Calculated properties

Formula & Symmetry & Case & Functional & Wave-like tunneling fraction of κ$_{L}$ at 300 K from the Boltzmann transport equation with a machine learning potential [%] & 4-phonon scattering normalised by total scattering for heat-transporting modes at 300 K (phonon Boltzmann equation, MLFF) [%] & Phonon mean-free-path at a normalised accumulated thermal conductivity of 0.5 at 300 K (Peierls–Boltzmann equation, ML interatomic potential) [nm] & κ$_{lat}$ (a axis, 300 K, MLIP-BTE) [W/(m·K)] & Lattice thermal conductivity along the b axis at 300 K from the Boltzmann transport equation with a machine-learning potential [W/(m·K)] & MLIP-based BTE lattice thermal conductivity along c at 300 K [W/(m·K)] \\
\hline
beryllium osmium molybdenum oxide BeOsMo$_{3}$O$_{8}$ & P6$_{3}$mc & temperature: 300 & Boltzmann equation in PET-MAD, on a structure that the potential relaxed and DFT didn't & 2.20 & 2.0 & 54.1 & 11.80 & 11.80 & 9.15 \\
LaAlB$_{2}$O$_{6}$ & R-3 & temperature: 300 & Boltzmann equation in PET-MAD, on a structure that the potential relaxed and DFT didn't & 17.01 & 9.4 & 3.4 & 3.41 & 3.41 & 2.28 \\
ZnGeN$_{2}$ & I-42d & temperature: 300, grain: 20 & Boltzmann equation in PET-MAD, on a structure that the potential relaxed and DFT didn't & 0.56 & 3.6 & 300.5 & 62.45 & 62.45 & 67.31 \\
cesium antimonide CsSb & P2$_{1}$/c & temperature: 300 & Boltzmann equation in PET-MAD, on a structure that the potential relaxed and DFT didn't & 20.00 & 19.0 & 9.4 & 0.26 & 0.49 & 0.34 \\
AgZn$_{2}$InSn$_{2}$Te$_{8}$ & P-4 & temperature: 300 & Boltzmann equation in PET-MAD, on a structure that the potential relaxed and DFT didn't & 3.22 & 11.7 & 66.5 & 1.86 & 1.86 & 2.23 \\
HgGa2GeAs4 & I-42m & temperature: 300, grain: 50 & Boltzmann equation in PET-MAD, on a structure that the potential relaxed and DFT didn't & 1.27 & 14.0 & 77.8 & 7.42 & 7.42 & 6.54 \\